At the HSE06 level, Ir on Ge's site in rutile GeO2 (P42/mnm) (charge +1, spin 1, about D2h symmetry, nucleus: Ir with 6 O at 1.92 to 1.93 Å, part of the defect and with the most spin) shows a Voronoi atomic spin population ρ of 1.163 electrons, an atomic s spin population ρ_s (PAW sphere) of 0.063 electrons, an integrated p spin density inside the atomic PAW sphere of 0.007 electrons, a d contribution to the site's PAW-sphere spin magnetisation of 1.185 electrons and a f-orbital spin population in the atom's PAW sphere of -0.001 electrons.
According to binary-encounter-Bethe (BEB) theory on G0W0 levels//ωB97X-D3(BJ), gaseous Ta(NEtMe) (name: (ethylmethylamido)tantalum) (remark: not checked against measurements) has a Maxwellian EII rate coefficient at kT_e = 2 eV of 3.1e-15 m³/s, a Maxwellian EII rate coefficient at kT_e = 3 eV of 1.3e-14 m³/s, a Maxwellian EII rate coefficient at kT_e = 5 eV of 5.1e-14 m³/s and a Maxwellian EII rate coefficient at kT_e = 10 eV of 1.8e-13 m³/s.
According to r²SCAN+rVV10, unsupported single-layer h-BN containing one B monovacancy (V_B) with a single H atom on it (at the transition state for permeation) (remark: the top is no saddle, but the path's highest minimum) has a magnetic moment from the integrated net spin density of 0.00 μ_B, a μ_anti,max (PAW sphere) of 0.60 μ_B and a magnitude of the largest atomic moment in its PAW sphere of 0.60 μ_B.
At the RPBE//rev-vdW-DF2 level, the reaction CH3OH* → CH3O* + H* on Ru(10-15) precovered with 1.8 PhEt per nm² (1.69 nm² cell, PhEt: ethylbenzene) (remark: the clean surface's cell may differ in width) shows a change in apparent activation energy relative to the clean surface, both measured from the gas phase of 0.20 eV.